{"compound": "vacuum-separated ZrO2 (-111) slab containing 6 cation layers and constructed from the monoclinic structure (space group P21/c)", "system": "bare film, 1 Zr replaced by Hf per 44 Å², dopants in the central layers", "method": "r2SCAN+rVV10", "remark": "not checked against measurements", "solution energy (taking up monoclinic HfO2 and giving off monoclinic ZrO2) [eV per Hf]": 0.009, "magnitude of the change on doping in the vacuum-level step [eV]": 0.03}